ScZrCu$_2$As$_3$ (P2$_1$/m), (001) facet
functional: RPBE
adsorption energy of OH calculated with the RPBE functional: 1.13 eV

Ti$_{28}$Au$_{12}$Si$_2$C$_{21}$ (P$\bar{1}$), (001) facet
functional: RPBE
adsorption energy of OH calculated with the RPBE functional: -0.60 eV
adsorption energy of CH$_3$ calculated with the RPBE functional: 0.36 eV
RPBE adsorption energy difference (OH minus CH$_3$): -0.96 eV

CsRbAg$_2$PdTe$_3$ (P2$_1$/m), (001) facet, slab: large
functional: RPBE
remark: relaxed again to a c axis 9% longer than its try's
adsorption energy of OH calculated with the RPBE functional: 0.82 eV
adsorption energy of H$_2$O calculated with the RPBE functional: -0.37 eV
RPBE adsorption energy difference (OH minus H$_2$O): 1.20 eV

ilmenite-type NaBiO$_3$, (0001) facet
functional: RPBE
remark: relaxed again to a volume 10% larger than its try's
adsorption energy of OH calculated with the RPBE functional: 2.56 eV

Ti2CN (R-3m), (10-14) surface, slab: large
functional: RPBE
adsorption energy of OH calculated with the RPBE functional: -0.09 eV
E$_{ads}$(Cl) − E$_{ads}$(OH) (RPBE): -0.63 eV

Sc2Hf5NbN8 (I4/mmm), (110) surface
functional: RPBE
adsorption energy of OH calculated with the RPBE functional: -1.50 eV
adsorption energy of CO calculated with the RPBE functional: -1.29 eV
RPBE adsorption energy difference (OH minus CO): -0.22 eV

L12 VPt$_3$, (111) facet
functional: RPBE
adsorption energy of OH calculated with the RPBE functional: -0.50 eV

ScHf$_3$Pt$_4$Ge$_4$ (P$\bar{4}$3m), (110) facet
functional: RPBE
adsorption energy of OH calculated with the RPBE functional: -1.79 eV
adsorption energy of CO calculated with the RPBE functional: -1.37 eV
RPBE adsorption energy difference (OH minus CO): -0.42 eV

Co3Ge4 (C2/m), (20-1) surface
functional: RPBE
adsorption energy of OH calculated with the RPBE functional: 0.06 eV
ΔE_Cl (RPBE): -0.53 eV
E$_{ads}$(Cl) − E$_{ads}$(OH) (RPBE): -0.59 eV

Pt6InGa5 (P-62m), (11-20) surface, slab: large
functional: RPBE
adsorption energy of OH calculated with the RPBE functional: 0.04 eV

Cu$_{29}$Be$_3$Ge$_4$ (C2/m), (001) facet
functional: RPBE
adsorption energy of OH calculated with the RPBE functional: 0.11 eV
ΔE_Cl (RPBE): -0.95 eV
E$_{ads}$(Cl) − E$_{ads}$(OH) (RPBE): -1.06 eV

Cs$_3$Pd$_6$Se$_8$ (Amm2), (001) facet, slab: large
functional: RPBE
remark: relaxed again to a c axis 10% longer than its try's
adsorption energy of OH calculated with the RPBE functional: 1.10 eV
adsorption energy of OOH calculated with the RPBE functional: 4.32 eV
RPBE adsorption energy difference (OH minus OOH): -3.21 eV

PdO$_2$ (Pnma), (101) facet
functional: RPBE
remark: relaxed again to a volume 8% larger than its try's
adsorption energy of OH calculated with the RPBE functional: 1.13 eV
adsorption energy of OOH calculated with the RPBE functional: 4.05 eV
RPBE adsorption energy difference (OH minus OOH): -2.93 eV

Cu$_2$Mo$_3$Se$_4$ (P$\bar{1}$)
functional: RPBE
adsorption energy of OH calculated with the RPBE functional: 0.51 eV
adsorption energy of OOH calculated with the RPBE functional: 3.75 eV
RPBE adsorption energy difference (OH minus OOH): -3.24 eV

TaCuGa$_2$ (P4/mmm), (100) facet
functional: RPBE
adsorption energy of OH calculated with the RPBE functional: -1.06 eV

Ga$_2$Al$_7$ (R$\bar{3}$m), (0001) facet
functional: RPBE
adsorption energy of OH calculated with the RPBE functional: 0.32 eV

Ag$_2$Au (Cmcm), (001) facet, slab: large
functional: RPBE
remark: relaxed again to a volume 9% larger than its try's
adsorption energy of OH calculated with the RPBE functional: 0.81 eV
adsorption energy of OOH calculated with the RPBE functional: 4.14 eV
RPBE adsorption energy difference (OH minus OOH): -3.33 eV

ScMg$_2$Ni (Cmcm), (010) facet, slab: large
functional: RPBE
adsorption energy of OH calculated with the RPBE functional: -1.45 eV
adsorption energy of H$_2$O calculated with the RPBE functional: -0.49 eV
RPBE adsorption energy difference (OH minus H$_2$O): -0.96 eV

Ru$_4$Ir$_6$Sb$_{11}$Te$_9$ (P1), (001) facet, slab: large
functional: RPBE
adsorption energy of OH calculated with the RPBE functional: 0.81 eV
adsorption energy of OOH calculated with the RPBE functional: 3.84 eV
RPBE adsorption energy difference (OH minus OOH): -3.02 eV

Ti$_3$Cu$_2$ZnGa$_6$ (P4/mmm), (113) facet, slab: large
functional: RPBE
adsorption energy of OH calculated with the RPBE functional: -1.08 eV

Cs$_3$Ni$_2$Se$_4$ (P2$_1$/m), (001) facet, slab: large
functional: RPBE
remark: relaxed again into space group Cmcm, with a volume 12% larger than its try's
adsorption energy of OH calculated with the RPBE functional: 0.42 eV
adsorption energy of OOH calculated with the RPBE functional: 3.60 eV
RPBE adsorption energy difference (OH minus OOH): -3.19 eV

Zr5Pd5Cu2Au8 (P2/c), (010) surface
functional: RPBE
adsorption energy of OH calculated with the RPBE functional: -0.77 eV
adsorption energy of CO calculated with the RPBE functional: -0.95 eV
RPBE adsorption energy difference (OH minus CO): 0.18 eV

TlRh2O4 (P21/m), (001) surface
functional: RPBE
remark: relaxed again to a volume 8% larger than its try's
adsorption energy of OH calculated with the RPBE functional: 1.59 eV

Ag$_7$Au$_{11}$In$_2$ (P$\bar{3}$m1), (20$\bar{2}$1) facet
functional: RPBE
adsorption energy of OH calculated with the RPBE functional: 0.76 eV

Ni4PdPtIr2O16 (Cmm2), (010) surface, slab: large
functional: RPBE
adsorption energy of OH calculated with the RPBE functional: 1.47 eV
adsorption energy of OOH calculated with the RPBE functional: 4.37 eV
RPBE adsorption energy difference (OH minus OOH): -2.9 eV

Li$_3$Ni$_2$Zn$_8$ (I$\bar{4}$3m)
functional: RPBE
remark: −1.09 eV on another face
adsorption energy of OH calculated with the RPBE functional: -0.71 eV

Ag7MnO12 (F-43m), (111) surface, slab: large
functional: RPBE
remark: relaxed again to a volume 9% larger than its try's
adsorption energy of OH calculated with the RPBE functional: 1.23 eV
adsorption energy of OOH calculated with the RPBE functional: 4.04 eV
RPBE adsorption energy difference (OH minus OOH): -2.81 eV

MoTc7As15Te (Pm), (101) surface
functional: RPBE
adsorption energy of OH calculated with the RPBE functional: -0.25 eV
E$_{ads}$(H) − E$_{ads}$(OH) (RPBE): 0.36 eV